Computed values

We ran r²SCAN on LaCuAuGe2 (I-4m2) and found that its enthalpy of formation is -0.62 eV per atom.